Simulation summary

DFT (PBEsol) predicts that fluorite-type Al2Cu has a lowest optical phonon at the zone centre (negative if imaginary) of 267.7 cm⁻¹.
DFT (PBEsol) predicts that θ-Al2O3 in C2/m has a mean distance from the Al site to its first shell of neighbours of 1.866 Å.
r2SCAN meta-GGA gives Li2BiNbO6 in P4/m, No. 83 a lattice constant a of 5.479 Å, a lattice constant c of 4.006 Å, a density of 5.685 g/cm³, a mean distance to the nearest neighbour of 2.070 Å, a shortest distance from Li to its first shell of neighbours of 2.412 Å and a longest distance from Li to its first shell of neighbours of 2.412 Å.
rigid-ion Morse (force field) predicts that Mg2ZnO3 in P-3m1 (+1.6% uniaxial strain along [0001]) has an energy relative to the unstrained cell of 2.064 meV/atom and a uniaxial stress, positive in tension of 4.446 GPa.